Computed values

With DFT (r2SCAN), we obtain for BaNd2ZnO5 in I4/mcm an ab-plane effective electron mass of 0.59 m_0 and an effective mass of electrons along the crystallographic c axis of 1.8 m_0.

With r2SCAN+U+rVV10, we obtain for GeV2I6 in C2/m an effective electron mass in the b direction of 0.38 m_0, a conduction-band effective mass 4° off the bc-plane normal of 1.2 m_0 and an effective electron mass at 4° to the c direction of 2.6 m_0.

Calculations on Hf2ON2 in P1 with DFT (r2SCAN) yield a m_e* at 22° from [10−1] of 0.64 m_0, a m_e* at 21° from [101] of 0.68 m_0 and a m_e* at 22° from b of 0.75 m_0.

Calculations on Cs4TcSiS6 in P1 with r2SCAN+rVV10 yield a m_e* at 12° from [10−1] of 7.8 m_0, a m_e* at 14° from b of 8.7 m_0 and a m_e* at 21° from [1−11] of 18 m_0.